{"formula": "substitutional B on the Si site at the CoSi2(001)/Si(001) interface with half an atomic plane of Co", "case": "1.69×10¹⁴ atoms/cm²", "xc": "DFT (r2SCAN)", "remark": "another sort of site lies lower; the contact is strongly strained; an idealized interface; this method failed its lab check", "energy at the Si site in bulk CoSi2 relative to the main interface site [eV]": 1.23}
{"formula": "sulfur impurity on the Si site at the Si(001)/SiO2 interface, structural model including a dimer", "case": "1.69×10¹⁴ atoms/cm²", "xc": "DFT (r2SCAN)", "remark": "another sort of site lies lower; energies inside the oxide are probably several eV too high; a lone dopant may differ; an idealized interface; this method failed its lab check", "energy on the substitutional site in the interior of Si relative to the main interface site [eV]": 0.98, "energy for Si-site substitution in the sixth atomic plane of Si with respect to the main interfacial site [eV]": 1.01, "E_rel (substitutional, Si atomic layer 3, main interface site = 0) [eV]": 0.15, "site energy when replacing a host atom in the second silicon atomic layer, with the main interface site taken as zero [eV]": 0.00, "energy difference ΔE for Si-site substitution in the first Si atomic layer, measured from the main interface site [eV]": 0.67, "relative defect energy of X_O in the interface, referred to the main interface site [eV]": -1.65}
{"formula": "B in place of Si at the interface of Pt2Si(001) on Si(001)", "case": "1.69×10¹⁴ per cm²", "xc": "DFT (r2SCAN)", "remark": "the contact is strongly strained; an idealized interface; this method failed its lab check", "energy on the substitutional site in the interior of Si relative to the main interface site [eV]": 0.42, "substitutional impurity energy in the seventh atomic plane of silicon, referenced to the principal interface site [eV]": 0.30, "E_rel (substitutional, Si atomic layer 3, main interface site = 0) [eV]": 0.06, "site energy when replacing a host atom in the second silicon atomic layer, with the main interface site taken as zero [eV]": 0.07, "energy difference ΔE for Si-site substitution in the first Si atomic layer, measured from the main interface site [eV]": 0.00, "energy at the Si site in bulk Pt2Si relative to the main interface site [eV]": 1.27}
{"formula": "Ge- or Si-site Te at the SiO2-on-Si0.75Ge0.25(001) interface", "case": "1.66×10¹⁴ atoms/cm²", "xc": "hybrid DFT (HSE06)", "remark": "another sort of site lies lower; energies inside the oxide are probably several eV too high; a lone dopant may differ; an idealized interface; this method failed its lab check", "energy at the Si site in bulk Si0.75Ge0.25 relative to the main interface site [eV]": 0.52, "energy of the impurity replacing Si in the third atomic layer of Si0.75Ge0.25 with respect to the main interface site [eV]": 0.14, "energy of the impurity replacing Ge in the third atomic layer of Si0.75Ge0.25 with respect to the main interface site [eV]": 0.00, "relative defect energy of X_O in the interface, referred to the main interface site [eV]": -0.81, "energy at the Si site in bulk SiO2 relative to the main interface site [eV]": 5.48}
{"formula": "hydrogen interstitial at the NiSi0.5Ge0.5(010)/Si0.5Ge0.5(001) interface", "case": "1.62×10¹⁴ atoms/cm²", "xc": "DFT (r2SCAN)", "remark": "another sort of site lies lower; a nearly equal site gives another shift; an idealized interface; this method failed its lab check", "interstitial energy in the Si0.5Ge0.5 interior with respect to the main interface site [eV]": 1.22, "energy on the Si site in the first atomic layer of NiSi0.5Ge0.5 relative to the main interface site [eV]": -0.25, "energy difference, interfacial interstitial minus principal interface site [eV]": 0.00, "interstitial energy in the NiSi0.5Ge0.5 interior with respect to the main interface site [eV]": 0.47}
{"formula": "NiGe(001)/Ge(001) interface with interstitial O", "case": "1.03×10¹⁴ atoms/cm²", "xc": "hybrid DFT (HSE06)", "remark": "another sort of site lies lower; the contact is strongly strained; an idealized interface; the same calculation in r2SCAN failed its lab check", "relative energy of an interstitial in bulk germanium (main interface site as zero) [eV]": 1.01, "energy difference, interfacial interstitial minus principal interface site [eV]": 0.00, "interstitial energy in the NiGe interior with respect to the main interface site [eV]": 2.50}
{"formula": "tellurium impurity on the Si site at the Si(001)/SiO2 interface, structural model including a dimer", "case": "1.69×10¹⁴ atoms/cm²", "xc": "DFT (r2SCAN)", "remark": "another sort of site lies lower; energies inside the oxide are probably several eV too high; a lone dopant may differ; an idealized interface; this method failed its lab check", "energy on the substitutional site in the interior of Si relative to the main interface site [eV]": 0.42, "energy for Si-site substitution in the sixth atomic plane of Si with respect to the main interfacial site [eV]": 0.41, "E_rel (substitutional, Si atomic layer 3, main interface site = 0) [eV]": 0.00, "site energy when replacing a host atom in the second silicon atomic layer, with the main interface site taken as zero [eV]": 0.76, "relative defect energy of X_Si in the interface, referred to the main interface site [eV]": 0.22, "energy difference ΔE for Si-site substitution in the first Si atomic layer, measured from the main interface site [eV]": 0.13}
{"formula": "substitutional Mo on the Ti site at the TiSi(010)/Si(110) interface", "case": "1.59×10¹⁴ atoms/cm²", "xc": "DFT (r2SCAN)", "remark": "the contact is strongly strained; an idealized interface; this method failed its lab check", "relative energy of an interstitial in bulk silicon (main interface site as zero) [eV]": 3.10, "energy difference ΔE (Ti site in the 2nd TiSi atomic plane minus main interfacial site) [eV]": 0.00, "energy of the impurity replacing Ti in the third atomic layer of TiSi with respect to the main interface site [eV]": 0.11, "energy at the Ti site in bulk TiSi relative to the main interface site [eV]": 0.29}
{"formula": "ScSi(010)/Si(001) contact with B dopant atoms on interfacial Si sites", "case": "1.69×10¹⁴ atoms/cm²", "xc": "hybrid DFT (HSE06)", "remark": "another sort of site lies lower; a nearly equal site gives another shift; a lone dopant may differ; an idealized interface; the same calculation in r2SCAN failed its lab check", "energy on the substitutional site in the interior of Si relative to the main interface site [eV]": 1.20, "E_rel (substitutional, Si atomic layer 3, main interface site = 0) [eV]": 0.10, "site energy when replacing a host atom in the second silicon atomic layer, with the main interface site taken as zero [eV]": 0.00, "energy at the Si site in bulk ScSi relative to the main interface site [eV]": 1.42}
{"formula": "Al- or Ga-site Be at the Al0.25Ga0.75As-on-GaAs(001) interface", "case": "1.56×10¹⁴ atoms/cm²", "xc": "DFT (r2SCAN)", "energy at the Ga site in bulk GaAs relative to the main interface site [eV]": -0.03, "energy at the Ga site in the seventh atomic layer of GaAs relative to the main interface site [eV]": -0.02, "energy of the impurity replacing Ga in the third atomic layer of GaAs with respect to the main interface site [eV]": 0.00, "energy on the Ga site in the first atomic layer of GaAs relative to the main interface site [eV]": 0.02, "energy difference ΔE (Ga site in the 2nd Al0.25Ga0.75As atomic plane minus main interfacial site) [eV]": 0.04, "energy difference ΔE (Al site in the 2nd Al0.25Ga0.75As atomic plane minus main interfacial site) [eV]": 0.02}
{"formula": "Si in place of Ge at the interface of GaAs on Ge(001)", "case": "1.55×10¹⁴ per cm²", "xc": "DFT (r2SCAN)", "energy on the substitutional site in the interior of Ge relative to the main interface site [eV]": 0.07, "substitutional impurity energy in the seventh atomic plane of germanium, referenced to the principal interface site [eV]": 0.07, "E_rel (substitutional, Ge atomic layer 3, main interface site = 0) [eV]": 0.06, "site energy when replacing a host atom in the second germanium atomic layer, with the main interface site taken as zero [eV]": 0.10, "energy difference ΔE for Ge-site substitution in the first Ge atomic layer, measured from the main interface site [eV]": 0.00}
{"formula": "As substituting for Ge or Si at the NiSi0.5Ge0.5(10-1)/Si0.5Ge0.5(111) interface", "case": "1.88×10¹⁴ atoms/cm²", "xc": "DFT (r2SCAN)", "remark": "an idealized interface; this method failed its lab check", "energy at the Si site in bulk Si0.5Ge0.5 relative to the main interface site [eV]": 1.19, "energy at the Ge site in bulk Si0.5Ge0.5 relative to the main interface site [eV]": 1.11, "ΔE (replacing Ge in Si0.5Ge0.5 atomic layer 6, with respect to the main interface site) [eV]": 1.06, "energy of the impurity replacing Si in the third atomic layer of Si0.5Ge0.5 with respect to the main interface site [eV]": 0.96, "energy on the Ge site in the first atomic layer of Si0.5Ge0.5 relative to the main interface site [eV]": 0.58, "energy on the Ge site in the first atomic layer of NiSi0.5Ge0.5 relative to the main interface site [eV]": 0.00}
{"formula": "interfacial Fe interstitial in the abrupt model of SiO2 on Si(110)", "case": "1.59×10¹⁴ atoms/cm²", "xc": "DFT (r2SCAN)", "remark": "a nearly equal site gives another shift; energies inside the insulator are largely the cost of charging the slab; an idealized interface; this method failed its lab check", "relative energy of an interstitial in bulk silicon (main interface site as zero) [eV]": -0.11, "energy difference, interfacial interstitial minus principal interface site [eV]": 0.00, "energy at the O site in bulk SiO2 relative to the main interface site [eV]": 2.55, "interstitial energy in the SiO2 interior with respect to the main interface site [eV]": 2.75}
{"formula": "As in place of Si at the interface of PdSi(001) on Si(111)", "case": "1.3×10¹⁴ per cm²", "xc": "DFT (r2SCAN)", "remark": "an idealized interface; this method failed its lab check", "energy at the Si site in bulk PdSi relative to the main interface site [eV]": 0.76}
{"formula": "Ge in place of Ga at the interface of InAs on GaSb(001)", "case": "1.33×10¹⁴ per cm²", "xc": "DFT (r2SCAN)", "energy at the Ga site in bulk GaSb relative to the main interface site [eV]": 0.02, "relative energy when substituting for Ga in the 8th GaSb atomic layer (main interface site = 0) [eV]": 0.02, "ΔE vs. main interface site (Ga site, GaSb atomic layer 4) [eV]": 0.02, "energy difference ΔE (Ga site in the 2nd GaSb atomic plane minus main interfacial site) [eV]": 0.00}
{"formula": "Ga- or In-site Mn at the In0.25Ga0.75N-on-GaN(0001) interface", "case": "2.85×10¹⁴ atoms/cm²", "xc": "DFT (r2SCAN)", "remark": "a nearly equal site gives another shift", "energy at the Ga site in bulk GaN relative to the main interface site [eV]": 0.17, "E(Ga site, 5th atomic layer of GaN) − E(main interface site) [eV]": 0.17, "energy of the impurity replacing Ga in the third atomic layer of GaN with respect to the main interface site [eV]": 0.15, "energy on the Ga site in the first atomic layer of GaN relative to the main interface site [eV]": 0.10, "energy difference ΔE (In site in the 2nd In0.25Ga0.75N atomic plane minus main interfacial site) [eV]": 0.10, "energy difference ΔE (Ga site in the 2nd In0.25Ga0.75N atomic plane minus main interfacial site) [eV]": 0.00}